## TiSiO4 in Cmmm, +3% biaxial strain in the (001) plane, other dimensions held
DFT (LDA) results
energy difference ΔE with respect to the unstrained lattice: 25.60 meV atom⁻¹
mean in-plane stress (negative in compression): 14.54 GPa

## WSeTe in No. 186, under biaxial strain of -2.25% in the (0001) plane
optB88-vdW results
energy difference ΔE with respect to the unstrained lattice: 14.01 meV atom⁻¹
mean in-plane stress (negative in compression): -4.361 GPa

## ordered Mg0.5Zn0.5Se in No. 156, under biaxial strain of -0.8% in the (0001) plane
DFT (PBEsol) results
energy difference ΔE with respect to the unstrained lattice: 1.209 meV atom⁻¹

## zinc telluride in No. 186, ε = +1% along [0001], all other strain components zero
Stillinger-Weber (force field) results
energy difference ΔE with respect to the unstrained lattice: 0.720 meV atom⁻¹
longitudinal stress in uniaxial tension (+) or compression (−): 0.826 GPa

## Bi3SbTe6 in No. 160, under biaxial strain of -1.5% in the (0001) plane
PET-MAD-S 1.6+D3(BJ) (machine-learned potential) results
energy difference ΔE with respect to the unstrained lattice: 2.653 meV atom⁻¹
mean in-plane stress (negative in compression): -0.849 GPa

## Cu2InGaO4 in No. 12, under uniaxial strain of +1% in the [001] direction
DFT (PBEsol) results
energy difference ΔE with respect to the unstrained lattice: 0.555 meV atom⁻¹
longitudinal stress in uniaxial tension (+) or compression (−): 1.645 GPa

## TlInS3 in No. 160, under biaxial strain of -1% in the (0001) plane
PBE+D3(BJ) results
energy difference ΔE with respect to the unstrained lattice: 1.821 meV atom⁻¹
mean in-plane stress (negative in compression): -1.249 GPa

## 19H-silicon carbide in No. 156, +2% biaxial (10-10) strain at constant perpendicular cell length
DFT (PBE) results
energy difference ΔE with respect to the unstrained lattice: 13.08 meV atom⁻¹
mean in-plane stress (negative in compression): 10.32 GPa

## CsAg3O2 in P-3m1, -0.8% biaxial strain in the (0001) plane
PET-OMat-S (machine-learned potential) results
energy difference ΔE with respect to the unstrained lattice: 0.541 meV atom⁻¹
mean in-plane stress (negative in compression): -0.397 GPa

## HfGeTe4 in Cmc21, +1.5% biaxial strain in the (010) plane
PBE+D3(BJ) results
energy difference ΔE with respect to the unstrained lattice: 3.004 meV atom⁻¹
mean in-plane stress (negative in compression): 1.236 GPa

## ScCuS2 in No. 156, ε = -2.4% along [0001], all other strain components zero
DFT (PBEsol) results
energy difference ΔE with respect to the unstrained lattice: 5.720 meV atom⁻¹
longitudinal stress in uniaxial tension (+) or compression (−): -4.211 GPa

## ordered GaP0.5As0.5 in No. 156, under biaxial strain of +2.4% in the (0001) plane
DFT (PBEsol) results
energy difference ΔE with respect to the unstrained lattice: 12.73 meV atom⁻¹
mean in-plane stress (negative in compression): 3.971 GPa

## CuPt-ordered In0.5Ga0.5P in No. 160, under biaxial strain of -2% in the (0001) plane
GFN1-xTB (tight binding) results
energy difference ΔE with respect to the unstrained lattice: 8.454 meV atom⁻¹
mean in-plane stress (negative in compression): -2.903 GPa

## ordered GaTe0.5Se0.5, two-dimensional crystal, ΔL/L0 = +2% along the in-plane direction orthogonal to a shortest lattice vector, other dimensions clamped
DFT (PBEsol) results
energy difference ΔE with respect to the unstrained lattice: 2.434 meV atom⁻¹
in-plane uniaxial stress (+ tensile, − compressive): 1.269 N/m

## ordered Sn0.25Si0.25Ge0.5 in No. 12, +2% biaxial (001) strain at constant perpendicular cell length
DFT (PBE) results
energy difference ΔE with respect to the unstrained lattice: 8.138 meV atom⁻¹
mean in-plane stress (negative in compression): 2.491 GPa

## Ga5AlAs6 in P3m1, -2.4% biaxial strain in the (0001) plane
PET-OMAD-S (machine-learned potential) results
energy difference ΔE with respect to the unstrained lattice: 12.50 meV atom⁻¹
mean in-plane stress (negative in compression): -3.802 GPa

## ordered InP0.625As0.375 in No. 6, under uniaxial strain of +2.4% in the [100] direction
GFN1-xTB (tight binding) results
energy difference ΔE with respect to the unstrained lattice: 4.268 meV atom⁻¹
longitudinal stress in uniaxial tension (+) or compression (−): 2.142 GPa

## VCoSi in No. 62, under biaxial strain of +3% in the (001) plane
DFT (PBEsol) results
energy difference ΔE with respect to the unstrained lattice: 24.47 meV atom⁻¹
mean in-plane stress (negative in compression): 10.71 GPa

## theta-aluminum oxide in No. 12, ε = +1.6% along [010], all other strain components zero
rigid-ion Morse (force field) results
energy difference ΔE with respect to the unstrained lattice: 2.681 meV atom⁻¹
longitudinal stress in uniaxial tension (+) or compression (−): 5.896 GPa

## SrPbTi2O6 in No. 38, -3% biaxial (001) strain at constant perpendicular cell length
SevenNet-l3i5+D3(BJ) (machine-learned potential) results
energy difference ΔE with respect to the unstrained lattice: 29.61 meV atom⁻¹
mean in-plane stress (negative in compression): -13.97 GPa

## WTe2, sheet, +1.6% biaxial strain in its plane
LAK results
energy difference ΔE with respect to the unstrained lattice: 6.109 meV atom⁻¹
mean in-plane 2D stress (positive = tensile): 1.610 N/m

## BaCaMg4As4 in No. 10, under biaxial strain of -1.6% in the (001) plane
DFT (PBEsol) results
energy difference ΔE with respect to the unstrained lattice: 4.277 meV atom⁻¹
mean in-plane stress (negative in compression): -1.745 GPa

## Se5S in No. 1, under uniaxial strain of -1% in the [001] direction
r²SCAN+D3(BJ) results
energy difference ΔE with respect to the unstrained lattice: 0.226 meV atom⁻¹
longitudinal stress in uniaxial tension (+) or compression (−): -0.244 GPa

## W3GeSi5 in No. 8, under +4.5% shear between [001] and [010]
PET-MAD-S 1.6 (machine-learned potential) results
energy difference ΔE with respect to the unstrained lattice: 17.60 meV atom⁻¹
tangential stress: 9.328 GPa

## tetragonal indium monotelluride, under +3% shear between [100] and [001]
DFT (PBE) results
energy difference ΔE with respect to the unstrained lattice: 1.127 meV atom⁻¹
tangential stress: 0.357 GPa

## antimony triselenide, two-dimensional crystal, uniaxial strain of +2% parallel to the shortest primitive vector
PET-MAD-S 1.6+D3(BJ) (machine-learned potential) results
energy difference ΔE with respect to the unstrained lattice: 1.917 meV atom⁻¹
in-plane uniaxial stress (+ tensile, − compressive): 0.812 N/m

## B2NP in No. 156, under uniaxial strain of +0.5% in the [1-100] direction
BLYP results
energy difference ΔE with respect to the unstrained lattice: 0.213 meV atom⁻¹
longitudinal stress in uniaxial tension (+) or compression (−): 1.676 GPa

## Zn2SeTe in R3m, +1% biaxial strain in the (0001) plane
DFT (LDA) results
energy difference ΔE with respect to the unstrained lattice: 1.820 meV atom⁻¹
mean in-plane stress (negative in compression): 1.128 GPa

## W3MoO12 in P4, +2% uniaxial strain along [001]
DFT (PBEsol) results
energy difference ΔE with respect to the unstrained lattice: 2.258 meV atom⁻¹
longitudinal stress in uniaxial tension (+) or compression (−): 2.670 GPa

## ordered Mg0.5Zn0.5O in No. 156, under uniaxial strain of +1.6% in the [0001] direction
MACE-MPA-0 (machine-learned potential) results
energy difference ΔE with respect to the unstrained lattice: 1.222 meV atom⁻¹
longitudinal stress in uniaxial tension (+) or compression (−): 2.046 GPa

## tetragonal BTO, under biaxial strain of +1% in the (100) plane
DFT (PBEsol) results
energy difference ΔE with respect to the unstrained lattice: 1.834 meV atom⁻¹
mean in-plane stress (negative in compression): 2.254 GPa

## In2NP in R3m, +2% biaxial strain in the (0001) plane, other dimensions held
PET-OMAD-S (machine-learned potential) results
energy difference ΔE with respect to the unstrained lattice: 9.074 meV atom⁻¹
mean in-plane stress (negative in compression): 3.452 GPa